First-principles data

Within r2SCAN+U, a statistically disordered mixed crystal of Y₀.₅Lu₀.₅NiO₃ (P2₁/c, #14) is found to have a mean absolute spin magnetic moment within Ni atomic spheres of 1.07 Bohr magnetons.
A random alloy of Lu0.25Y0.75NiO3 (Pnma) was studied in r2SCAN+U, where its mean absolute spin magnetic moment within Ni atomic spheres equals 1.15 Bohr magnetons and its mean absolute spin magnetic moment within O atomic spheres equals 0.06 Bohr magnetons.
A statistically disordered mixed crystal of La₂Cu₀.₇₅Pd₀.₂₅O₄ (I4/mmm, #139) was studied in r²SCAN, where its mean absolute spin magnetic moment within Cu atomic spheres equals 0.48 Bohr magnetons.
A random alloy of Ni0.75Fe0.25Ta2O6 (P42/mnm) was studied in r2SCAN+U, where its mean absolute spin magnetic moment within Ni atomic spheres equals 1.71 Bohr magnetons and its mean absolute spin magnetic moment within Fe atomic spheres equals 3.47 Bohr magnetons.
A random alloy of Pb0.867Cu0.133S (Fm-3m) was studied in r2SCAN+rVV10 (remark: The cell didn't keep the structure that is given, since its atoms moved up to 1.4 Å from their sites, so its values are those of a distorted form), where its mean absolute spin magnetic moment within Cu atomic spheres equals 0.16 Bohr magnetons.
Within r²SCAN, a statistically disordered mixed crystal of Fe₀.₀₆₂B₀.₉₃₈As (F4̄3m, #216) is found to have a mean absolute spin magnetic moment within Fe atomic spheres of 2.00 Bohr magnetons.
A statistically disordered mixed crystal of Cr₂Ga₀.₅Ge₀.₅C (P6₃/mmc, #194) was studied in r²SCAN, where its mean absolute spin magnetic moment within Cr atomic spheres equals 1.84 Bohr magnetons, its mean absolute spin magnetic moment within Ga atomic spheres equals 0.08 Bohr magnetons and its mean absolute spin magnetic moment within Ge atomic spheres equals 0.11 Bohr magnetons.
A statistically disordered mixed crystal of LaFe₀.₇₅V₀.₂₅O₃ (Pnma, #62) was studied in r2SCAN+U, where its mean absolute spin magnetic moment within Fe atomic spheres equals 3.92 Bohr magnetons and its mean absolute spin magnetic moment within V atomic spheres equals 1.41 Bohr magnetons.
Within r2SCAN+U, a statistically disordered mixed crystal of Zn₀.₁₂₅Ni₀.₈₇₅TiO₃ (R3̄, #148) is found to have a mean absolute spin magnetic moment within Ni atomic spheres of 1.69 Bohr magnetons.
A statistically disordered mixed crystal of GdLaSn₂O₇ (Fd3̄m, #227) was studied in r²SCAN, where its mean absolute spin magnetic moment within Gd atomic spheres equals 6.85 Bohr magnetons.
A random alloy of CaIr0.75Pt0.25O3 (Cmcm) was studied in r²SCAN, where its mean absolute spin magnetic moment within Ir atomic spheres equals 0.41 Bohr magnetons and its mean absolute spin magnetic moment within O atomic spheres equals 0.06 Bohr magnetons.
A statistically disordered mixed crystal of Sr₄Ir₀.₂₅Rh₀.₇₅O₆ (R3̄c, #167) was studied in r²SCAN, where its mean absolute spin magnetic moment within Rh atomic spheres equals 0.37 Bohr magnetons, its mean absolute spin magnetic moment within Ir atomic spheres equals 0.80 Bohr magnetons and its mean absolute spin magnetic moment within O atomic spheres equals 0.06 Bohr magnetons.
A statistically disordered mixed crystal of Cu₀.₁₂₅Ga₀.₈₇₅N (P6₃mc, #186) was studied in r²SCAN, where its mean absolute spin magnetic moment within Cu atomic spheres equals 0.56 Bohr magnetons and its mean absolute spin magnetic moment within N atomic spheres equals 0.09 Bohr magnetons.
Within r2SCAN+U, a statistically disordered mixed crystal of GdGa₀.₆₂₅Ti₀.₃₇₅O₃ (Pnma, #62) is found to have a mean absolute spin magnetic moment within Gd atomic spheres of 6.85 Bohr magnetons and a mean absolute spin magnetic moment within Ti atomic spheres of 0.65 Bohr magnetons.
A random alloy of Zn0.875Cr0.125O (P63mc) was studied in r²SCAN, where its mean absolute spin magnetic moment within Cr atomic spheres equals 2.79 Bohr magnetons.
Within r²SCAN, a statistically disordered mixed crystal of Cr₀.₁₂₅Mg₀.₈₇₅S (Fm3̄m, #225) is found to have a mean absolute spin magnetic moment within Cr atomic spheres of 3.45 Bohr magnetons.